DFT results

ZrNi$_2$Zn$_3$ (space group P6/mmm) by DFT (r2SCAN) (remark: without LO-TO splitting) -> ω$_{max}$(Γ) 338 cm^-1